Simulation summary

1. hexagonal CaHgSn (P6₃mc, No. 186): r2SCAN+rVV10 plasma frequency along a 1.80 eV, plasma frequency along b 1.80 eV, plasma frequency along c 1.12 eV, highest plasma frequency of any direction 1.80 eV
2. rhombohedral SnAsTe₃ (R3m, No. 160): r2SCAN+rVV10 plasma frequency along a 3.43 eV, plasma frequency along b 3.43 eV, plasma frequency along c 3.16 eV, highest plasma frequency of any direction 3.43 eV
3. tetragonal AgSnTe₂ (P4/mmm, No. 123): r2SCAN+rVV10 plasma frequency along a 4.55 eV, plasma frequency along b 4.55 eV, plasma frequency along c 5.72 eV, highest plasma frequency of any direction 5.72 eV
4. MgPdBi (F-43m): r2SCAN+rVV10 plasma frequency along a 6.15 eV, plasma frequency along b 6.15 eV, plasma frequency along c 6.15 eV, highest plasma frequency of any direction 6.15 eV
5. trigonal Pd₂In₃ (P3̄m1, No. 164): r2SCAN+rVV10 plasma frequency along a 6.26 eV, plasma frequency along b 6.26 eV, plasma frequency along c 4.82 eV, highest plasma frequency of any direction 6.26 eV
6. tetragonal Mg₂ZrSn (P4/mmm, No. 123): r2SCAN+rVV10 plasma frequency along a 4.27 eV, plasma frequency along b 4.27 eV, plasma frequency along c 3.63 eV, highest plasma frequency of any direction 4.27 eV
7. tetragonal Li₄CdIn₃ (P4̄m2, No. 115): r2SCAN+rVV10 plasma frequency along a 5.42 eV, plasma frequency along b 5.42 eV, plasma frequency along c 5.38 eV, highest plasma frequency of any direction 5.42 eV
8. 1T-MoS2 (P-3m1): r2SCAN+rVV10 plasma frequency along a 3.81 eV, plasma frequency along b 3.81 eV, plasma frequency along c 1.96 eV, highest plasma frequency of any direction 3.81 eV
9. monoclinic Ag₂Zn₃ (C2/m, No. 12): r2SCAN+rVV10 plasma frequency along a 7.90 eV, plasma frequency along b 8.37 eV, plasma frequency along c 7.66 eV, highest plasma frequency of any direction 8.37 eV
10. Cs2HgAsBr6 (Fm-3m): r2SCAN+rVV10 plasma frequency along a 2.76 eV, plasma frequency along b 2.76 eV, plasma frequency along c 2.76 eV, highest plasma frequency of any direction 2.76 eV
11. LiSnAs (R-3m): r2SCAN+rVV10 plasma frequency along a 0.52 eV, plasma frequency along b 0.52 eV, plasma frequency along c 0.43 eV, highest plasma frequency of any direction 0.52 eV
12. tetragonal Li₂LaNb₂O₇ (I4/mmm, No. 139): r2SCAN plasma frequency along a 3.25 eV, plasma frequency along b 3.25 eV, plasma frequency along c 0.10 eV
13. tetragonal BaCo₂P₂ (I4/mmm, No. 139): r2SCAN+rVV10 plasma frequency along a 4.87 eV, plasma frequency along b 4.87 eV, plasma frequency along c 2.63 eV, highest plasma frequency of any direction 4.87 eV
14. tetragonal Li₂HgBi (I4/mmm, No. 139): r2SCAN+rVV10 plasma frequency along a 7.20 eV, plasma frequency along b 7.20 eV, plasma frequency along c 2.12 eV, highest plasma frequency of any direction 7.20 eV
15. 3R-tantalum(IV) sulfide: r2SCAN+rVV10 plasma frequency along a 2.79 eV, plasma frequency along b 2.79 eV, plasma frequency along c 0.51 eV, highest plasma frequency of any direction 2.79 eV
16. orthorhombic LuMnSi (Pnma, No. 62): r2SCAN+rVV10 plasma frequency along a 1.97 eV, plasma frequency along b 2.40 eV, plasma frequency along c 1.90 eV, highest plasma frequency of any direction 2.40 eV, excess of the majority spin's squared plasma frequency over the minority's 0 eV²
17. cubic PtSbTe (P2₁3, No. 198): r2SCAN+rVV10 plasma frequency along a 4.03 eV, plasma frequency along b 4.03 eV, plasma frequency along c 4.03 eV, highest plasma frequency of any direction 4.03 eV
18. orthorhombic Ca₄GaSn₃ (Pmm2, No. 25): r2SCAN+rVV10 plasma frequency along a 2.00 eV, plasma frequency along b 3.48 eV, plasma frequency along c 1.05 eV, highest plasma frequency of any direction 3.48 eV
19. tetragonal Li₄Ag₄Sn (I4/mmm, No. 139): r2SCAN+rVV10 plasma frequency along a 5.61 eV, plasma frequency along b 5.61 eV, plasma frequency along c 5.75 eV, highest plasma frequency of any direction 5.75 eV
20. cubic Cs₂BiHgBr₆ (Fm3̄m, No. 225): r2SCAN+rVV10 plasma frequency along a 2.49 eV, plasma frequency along b 2.49 eV, plasma frequency along c 2.49 eV, highest plasma frequency of any direction 2.49 eV
21. Hf2Pd (I4/mmm): r2SCAN+rVV10 plasma frequency along a 4.90 eV, plasma frequency along b 4.90 eV, plasma frequency along c 4.66 eV, highest plasma frequency of any direction 4.90 eV
22. orthorhombic Th₂Se₃ (thorium sesquiselenide) (Pnma, No. 62): r2SCAN+rVV10 plasma frequency along a 1.29 eV, plasma frequency along b 2.01 eV, plasma frequency along c 1.44 eV, highest plasma frequency of any direction 2.01 eV
23. GeSiTe3 (P-31m): r2SCAN+rVV10 plasma frequency along a 2.93 eV, plasma frequency along b 2.93 eV, plasma frequency along c 2.28 eV, highest plasma frequency of any direction 2.93 eV
24. tetragonal In₄SnBi₄ (I4/m, No. 87): r2SCAN+rVV10 plasma frequency along a 6.04 eV, plasma frequency along b 6.04 eV, plasma frequency along c 6.35 eV, highest plasma frequency of any direction 6.35 eV
25. hexagonal Hf₂PbC (hafnium lead carbide) (P6₃/mmc, No. 194): r2SCAN+rVV10 plasma frequency along a 6.18 eV, plasma frequency along b 6.18 eV, plasma frequency along c 3.12 eV, highest plasma frequency of any direction 6.18 eV
26. 3R-LiTiS2 (R-3m): r2SCAN+rVV10 plasma frequency along a 2.53 eV, plasma frequency along b 2.53 eV, plasma frequency along c 0.93 eV, highest plasma frequency of any direction 2.53 eV
27. SrNi3S3 (P63/m): r2SCAN+rVV10 plasma frequency along a 0.66 eV, plasma frequency along b 0.66 eV, plasma frequency along c 4.57 eV, highest plasma frequency of any direction 4.57 eV
28. trigonal Bi₄InTe₇ (P3̄m1, No. 164): r2SCAN+rVV10 plasma frequency along a 1.26 eV, plasma frequency along b 1.26 eV, plasma frequency along c 0.76 eV, highest plasma frequency of any direction 1.26 eV